crystal	case	theory	remark	result
clean (110) facet of W	MoF6 adsorbed on a full inhibitor layer of trimethoxy(propyl)silane (bound by Si(nPr)(OMe)3 → SiC5H13O2* + CH2O* + ½ H2; 2.0 per nm²), less one molecule per cell,, 1.48 nm² cell	transition-state theory on optB88-vdW//r²SCAN+rVV10	not checked against measurements; the reference layer relaxed to a lower form; with estimated vibrations	Arrhenius Ea for molecular desorption at 400 °C 3.51 eV; decadic logarithm of the molecular desorption rate constant in s⁻¹ at 250 °C -17.2; decadic logarithm of the molecular desorption rate constant in s⁻¹ at 400 °C -9.7; decadic logarithm of the molecular desorption rate constant in s⁻¹ at 550 °C -4.9
clean (110) facet of Mo	MoO2Cl2 adsorbed on a full inhibitor layer of acetylacetone (enol) (bound by Hacac → C5H7O2* + ½ H2; 3.3 per nm²), 1.54 nm² cell	transition-state theory on r²SCAN+rVV10	not checked against measurements; the adsorbed precursor is ionized, so this holds only at about one per cell; with estimated vibrations	Arrhenius Ea for molecular desorption at 400 °C 0.65 eV; log10 of the prefactor of molecular desorption in s⁻¹ at 400 °C 16.4; decadic logarithm of the molecular desorption rate constant in s⁻¹ at 250 °C 10.1; decadic logarithm of the molecular desorption rate constant in s⁻¹ at 400 °C 11.6; decadic logarithm of the molecular desorption rate constant in s⁻¹ at 550 °C 12.4
amorphous Si3N4, surface groups: 4.3 NH2/nm² + 4.3 NH/nm²	3-hexyne adsorbed, 1.16 nm² cell	transition-state theory on ωB97M-V//r²SCAN+rVV10	not checked against measurements; one patch of a glass that a learned potential made; the slab has a lower form	Arrhenius Ea for molecular desorption at 250 °C 0.71 eV; decadic logarithm of the molecular desorption rate constant in s⁻¹ at 150 °C 8.4; decadic logarithm of the molecular desorption rate constant in s⁻¹ at 250 °C 10.0; decadic logarithm of the molecular desorption rate constant in s⁻¹ at 350 °C 11.1; decadic logarithm of the molecular desorption rate constant in s⁻¹ at 450 °C 11.9
amorphous SiO2 with 4.1 OH/nm²	(1,3-cyclohexadiene)(p-cymene)ruthenium adsorbed on a full inhibitor layer of bis(dimethylamino)dimethylsilane (bound by SiMe2(NMe2)2 + H* → SiC4H12N* + C2H7N; 2.1 per nm²), 1.45 nm² cell	transition-state theory on optB88-vdW//r²SCAN+rVV10	not checked against measurements; one patch of a glass that a learned potential made; the slab has a lower form; with estimated vibrations	Arrhenius Ea for molecular desorption at 250 °C 1.06 eV; decadic logarithm of the molecular desorption rate constant in s⁻¹ at 150 °C 6.3; decadic logarithm of the molecular desorption rate constant in s⁻¹ at 250 °C 8.7; decadic logarithm of the molecular desorption rate constant in s⁻¹ at 350 °C 10.4